Simulation summary

| formula | symmetry | case | theory | remark | workfunction [eV] |
|---|---|---|---|---|---|
| intermetallic YZr2Ga | Cmcm | (110) surface plane, slab thickness = 4.2 Å | HSE06 hybrid DFT | - | 2.87 |
| intermetallic Y2PdCuAl4 | Amm2 | (010) surface plane, slab thickness = 8.5 Å | r2SCAN meta-GGA | - | 3.98 |
| intermetallic V3Mo | Cmcm | (001) surface plane, slab thickness = 4.3 Å | HSE06 hybrid DFT | - | 4.68 |
| intermetallic CaPtPdIn | F-43m | (110) surface plane, slab thickness = 7.1 Å | HSE06 hybrid DFT | - | 3.36 |
| tungsten boride W4B3 | - | (010)-oriented film, thickness of about 8 Å, with substitution of the outermost W by Mo | DFT (PBEsol) | - | 4.53 |
| intermetallic Hf3Mn2Pd | P4/mmm | (110) surface plane, slab thickness = 9.0 Å | r2SCAN meta-GGA | - | 4.06 |
| zirconium tantalum carbide ZrTa2C | Cmmm | (100) surface plane, slab thickness = 7.2 Å | DFT (PBEsol) | - | 4.41 |
| intermetallic BaAuSn | P-6m2 | (11-20) surface plane, slab thickness = 12.2 Å | HSE06 hybrid DFT | - | 3.57 |
| intermetallic SrMg2Pt | Cmcm | (001) surface plane, slab thickness = 4.1 Å | HSE06 hybrid DFT | - | 3.13 |
| TaSiP | P4/nmm | (100) surface, 8.5 Å film | DFT (PBEsol) | - | 4.75 |
| intermetallic Cu2Sn3 | P63/mmc | (0001) surface plane, slab thickness = 18.8 Å | r2SCAN+rVV10 | - | 4.44 |
| barium palladium germanide BaPdGe2 | R-3m | (11-20) surface plane, slab thickness = 4.3 Å | HSE03+SOC | - | 2.96 |
| Ta2ReS5Se | Cm | 2D sheet, 1 layer thick | r2SCAN+D3(BJ) | doubtful | 6.05 |
| RuIr3 | P4/mmm | (110) surface, 3.8 Å film | HSE06 hybrid DFT | - | 5.60 |
| lanthanum silicide LaSi | - | (001)-oriented film, thickness of about 12 Å, with substitution of the outermost La by Y | r2SCAN meta-GGA | - | 3.71 |
| gold antimonide Au8Sb | - | (110)-oriented film, thickness of about 13 Å, with substitution of the outermost Au by Cu | HISS | - | 4.13 |
| intermetallic YPt2Al | R-3m | (11-20) surface plane, slab thickness = 8.7 Å | HSE06 hybrid DFT | - | 4.26 |
| intermetallic TiTaW2 | Imm2 | (010) surface plane, slab thickness = 9.0 Å | r2SCAN+rVV10 | - | 4.90 |
| LaRu | P63/mmc | (11-20) surface, 9.7 Å film | SOGGA | - | 2.78 |
| Ag2In | Pnma | (010) surface, 4.2 Å film | DFT (PBEsol) | - | 4.13 |
| intermetallic Zr4AuAg | P4/mmm | (101) surface plane, slab thickness = 12.5 Å | MS-B86bl | - | 3.09 |
| intermetallic BaMgAu2Ga | I-4m2 | (100) surface plane, slab thickness = 6.6 Å | BEEF-vdW | - | 3.39 |
| intermetallic Ca2ScCu9 | C2/m | (100) surface plane, slab thickness = 8.2 Å | DFT (PBEsol) | - | 3.34 |
| intermetallic V8Ir | I4/mmm | (110) surface plane, slab thickness = 6.3 Å | HSE06 hybrid DFT | - | 4.84 |